formula  space group  functional  bulk modulus B [GPa]
La2Cr2O5  P42/m  r2SCAN+U  135
Ni3Si2O5(OH)4  P31m, No. 157  r2SCAN+U  72
SrSn2Sb2As2  R-3m  r2SCAN meta-GGA  41
LaY2PdAl3Si2  Amm2, No. 38  r2SCAN meta-GGA  91